Computed values

At the hybrid DFT (HSE06) level, Be₂ZnCdSe₄ (#82) (remark: doubtful: it includes the strain energy of another functional's geometry) shows a ΔH_mix relative to BeCdSe₂ (I4̄2d) and BeZnSe₂ (I4̄2d) of 9.139 meV per atom.
At the mTASK level, Cu₃TaS₂Te₂ (#35) (external pressure of 6 GPa) shows a theoretical bandgap energy of 1.53 eV.